First-principles data

We ran r2SCAN+U on BaCa₂CuFe₂O₇ (P4/mmm, tetragonal) and found that its bulk elastic modulus is 137 GPa.
When AgZn₅C₃ (P1̄, triclinic) is calculated with r²SCAN, the atomic volume is 13 Å3/atom.
We ran HSE06+D3 on CoGaTaS₅ (P3m1, trigonal) (remark: the magnetic order is undecided) and found that its largest local moment is 0.36 μ_B, its magnetization is 0.07 T and its E(lowest non-FM order) − E(FM) is 1 meV per magnetic atom.
We ran r²SCAN on Ba₂AgSbO₅ (Cmmm, orthorhombic) and found that its E_f is -2.1 eV atom⁻¹.